Calculated properties

With HSE06 on r2SCAN geometries, we obtain for a Ga atom (with a share of the trapped electrons; neighbours O at 1.88, 1.90 and 1.94 Å; H at 1.96 Å; nearest metal In at 2.74 Å; 1.61 Å from the defect) at an O vacancy holding one H (charge -1; as H on metal; the missing O was bonded to 2 In and 2 Ga; nearest metals Ga at 1.6 Å, In at 2.1 Å, Ga at 2.2 Å, In at 2.8 Å and Zn at 3.4 Å) in amorphous In-Ga-Zn oxide (In:Ga:Zn = 3:2:1) (remark: such values missed their lab check; a learned potential made the glass; it may ionize in a larger cell; metals trap two of the electrons, and in HSE06 such forms are almost never as stable as charge +1; the sign means little, as η is near 1) a ⁷¹Ga quadrupolar coupling constant C_Q of -21.7 MHz and an electric field gradient asymmetry parameter of 0.92.
Calculations on the Ba_Hf–S_O complex in monoclinic HfO₂ (P2₁/c, #14) (charge +1, spin 1/2, on the O site with 3 Hf at a mean 2.08 Å, about C1 symmetry, nucleus: Hf with 7 O at 2.09 to 2.27 Å and 1 S at 2.54 Å, 2.54 Å from the atom with the most spin) with r2SCAN on HSE06 geometries (remark: this charge is never the stable one; the isotropic part lacks core polarization) yield a Hf-177 isotropic HFCC of -7.11 MHz and a ¹⁷⁷Hf anisotropic hyperfine parameter b (A∥ = a + 2b) of 0.30 MHz.
With rev-vdW-DF2, we obtain for the band of the Si-O stretch of OH bonded to La and Si (one mode per cell) at the reacting site after the step La-O-H* + Hf(NMe2)4 → La-O-Hf(NMe2)3* + HNMe2 (earlier: LaCp3 binds at O-H and loses Cp as CpH, then H2O replaces the grafted group's Cp with OH, releasing CpH (twice)) on SiO₂(101) (α-cristobalite, 4.9 single silanols/nm²) (cell area 1.6 nm²) (remark: other bonds also changed, which the equation doesn't show; the product may have lower forms) a ⟨d⟩ of the stretching bonds of 1.669 Å.
With r2SCAN ΔSCF on r2SCAN+rVV10 geometries, we obtain for a C atom (in C16H41HfN4; bonded to 2 H, N and C; one of 8 alike) of reacted Hf(NEt2)4 (turned into C16H41HfN4 (with H from the slab, on O)) on hydroxylated monoclinic ZrO2(-111), with 4.5 bridging OH per nm² (coverage 0.56 per nm²) (remark: its lab check passed, but had no case like this; other products may be lower) a C 1s binding energy (referenced to the vacuum level of the adsorbate-free surface, calibrated to one measured line) of 290.30 eV.
Calculations on COOH(ads) on Ru(0001) at a preadsorbed p-cymene coverage of 0.6 nm⁻² (1.59 nm² cell, cymene: p-cymene) with rev-vdW-DF2 yield a minimum bond length from adsorbed-species oxygen to surface ruthenium of 2.17 Å, a minimum bond length from adsorbed-species carbon to surface ruthenium of 2.03 Å, a d_max(O-C) within the adsorbate of 1.35 Å and an intra-adsorbate O–H bond length of 0.98 Å.
Calculations on CoSi₂ (Fm3̄m, #225) (cubic fluorite, shear plane (110), shear direction [001], all other σ_ij = 0) with r2SCAN meta-GGA yield a lowest vibrational frequency of a small supercell strained 10.5% in shear (rigid translations removed, imaginary shown as negative) of 0.78 THz.
With HISS, we obtain for a Si dangling bond (backed by three O) with added H near the interface of SiO2 on Si0.5Ge0.5(001) strained to Si (within non-crystalline SiO₂, 3.2 Å from interface no. 2) (remark: one site in one model; shallow levels aren't counted; a lower structure may be missing) a thermodynamically stable charge state for all Fermi levels in the Si₀.₅Ge₀.₅ gap of 0.00 e.
With DD-PBE0 on HSE06 geometries, we obtain for the Sr_La–V_O complex in hexagonal La₂O₃ (q = 0, S = 1/2, 6-fold coordinated O site with a mean La–O distance of 2.73 Å, approximate Cs symmetry) a combined contribution of all lanthanum atoms to the net spin magnetisation of 0.64 electrons, a combined contribution of all oxygen atoms to the net spin magnetisation of 0.25 electrons and a combined contribution of all strontium atoms to the net spin magnetisation of 0.11 electrons.
With harmonic transition-state theory on r2SCAN+rVV10//rev-vdW-DF2, we obtain for the reaction Mo(C₆H₆)₂* → Mo(cyclo[CCHCHCHCHCH])(C₆H₆)* + H* on NH-precovered Mo(321), NH density 10.8 nm⁻² (surface cell area 1.67 nm²) (remark: the same calculation in rev-vdW-DF2 missed its lab check on clean surfaces' barriers; may be too fast, as any rise to the separated fragments isn't counted) a decadic logarithm of the reactive sticking coefficient at 300 °C in the absence of blocking by the layer of -2.7.
Calculations on the reaction Cu(P(CH3)3)(acac)* → Cu(acac)* + P(CH3)3* on Al-terminated θ-CuAl2(001) precovered with 5.5 CH3 per nm² (1.83 nm² cell, acac: acetylacetonate) with harmonic transition-state theory on r2SCAN+rVV10//rev-vdW-DF2 (remark: the same calculation in rev-vdW-DF2 missed its lab check on clean surfaces' barriers; the surface itself rearranges; the layer rearranges into a higher form than its reference, and a lower one may exist; it may split as it lands; the saddle has no imaginary mode on a rigid slab; may be too fast, as any rise to the separated fragments isn't counted; further bonds break past the saddle) yield a log10(k_f/s⁻¹) at 200 °C of -3.7, a log10(k_f/s⁻¹) at 300 °C of -1.0 and a log10(k_f/s⁻¹) at 400 °C of 0.9.
With PBE0-D3(BJ)/SMD//B3LYP-D4, we obtain for the reaction between H₃PO₄ and AlCl₂(PH₂)(H₂O) in aqueous solution giving P(O)(OH)₂(OAlCl₂(H₂O)) and PH₃ (purely implicit solvation in pure water, undissociated molecules at 1 M) (remark: checked against only a few measurements) a reaction Gibbs energy Δ_rG at 25 °C of -109.6 kJ mol⁻¹.
Calculations on the reaction Si-H* + PO(OMe)3 → Si-PO(OMe)2* + MeOH (ligand exchange on a hydrogen-ended surface) on Si(100)-2×1 slab with the dangling bond of every dimer atom saturated by one H (1.18 nm² supercell) with transition-state theory on HSE06-D3(BJ)//r2SCAN+rVV10 with a ωB97M-V cluster correction (remark: not checked against measurements) yield a common logarithm of the rate coefficient in s⁻¹ for reaction from the adsorbed state at T = 100 °C of -28.4, a common logarithm of the rate coefficient in s⁻¹ for reaction from the adsorbed state at T = 200 °C of -19.7, a common logarithm of the rate coefficient in s⁻¹ for reaction from the adsorbed state at T = 300 °C of -14.0 and a common logarithm of the rate coefficient in s⁻¹ for reaction from the adsorbed state at T = 400 °C of -10.1.
Calculations on a complex of antisite Si on the C sublattice and vanadium replacing Si in 4H-SiC (P6₃mc, #186) (4H polytype, charge +3, Cs symmetry, local vibrational mode: the 2nd highest of 4, mostly of atoms other than the defect's Si, in a phonon gap) with HSE06 at r2SCAN's lattice (remark: its lab check passed, but had no case like this) yield a harmonic vibrational wavenumber of 704 1/cm.
With TASK on r2SCAN+rVV10 geometries, we obtain for (001)-oriented polar orthorhombic Hf₀.₅Zr₀.₅O₂ (space group Pca2_1) between short-circuited oxygen-terminated IrO₂(100) electrodes (8 cation planes thick, ordered alloy, rutile IrO2 strained to fit the film, abrupt single-domain model, polarization counted from cubic fluorite, with 1 O added for each outermost cation at its top interface, polarized away from the top interface) (remark: not checked against measurements; the film became distorted at an interface) an out-of-plane electric field E_z inside the film (negative if antiparallel to P) of -12.3 MV/cm.
With HSE06 hybrid DFT, we obtain for the Sn_Ga–Hᵢ complex in wurtzite GaN (P6₃mc, #186) (net spin moment: 1 μB for charge +1, 0 μB for charge 0, metastable defect configuration for charge 0) (remark: one charge is never the lowest (negative U)) a trap level E_t − E_v (+1/0) of 2.10 eV and a trap depth E_c − E_t (+1/0) of 1.12 eV.
Calculations on Pca2₁ HfO₂ with 6.25% Ba on cation sites, compensated by vacancies on 3.12% of O sites (in-plane lattice fixed to the polar phase's (111) plane at -2% biaxial strain, most stable orientation of this phase, one Hf₃₀Ba₂O₆₂ special quasirandom structure) with HSE06 on r2SCAN+rVV10 geometries (remark: not checked against measurements) yield an energy of the highest filled state with respect to the polar Pca2_1 film's, with the anions as the alignment reference of 0.00 eV and an E_CBM − E_CBM(polar Pca21 film), aligned at the anions of 0.00 eV.